DFT results

- Ba₄CaCu₂Cr₄F₂₈ (space group C2, No. 5): r2SCAN+U barium 5p occupation number per atom 6.0, VBM-referenced center of mass of the occupied Ba 5p partial DOS -10.45 eV, copper 3d occupation number per atom 9.1, VBM-referenced center of mass of the occupied Cu 3d partial DOS -3.21 eV, chromium 3d occupation number per atom 3.8, VBM-referenced center of mass of the occupied Cr 3d partial DOS -3.09 eV